Simulation summary

| Formula | System | Theory | Remark | +1/0 CTL referenced to the 4H-SiC VBM [eV] |
|---|---|---|---|---|
| interstitial C near the polar-face SiO2/4H-SiC interfaces, model 3 | a-SiO2 on 4H-SiC(0001), Si face, interface 1, 1.3 Å into the SiO2, neighbours 1 O, 1 Si at q = +2, 1 O, 2 Si at q = -2 | TASK | one site in one model; includes a wider rearrangement of the stack; the same calculation in HSE06 missed its lab check | 0.14 |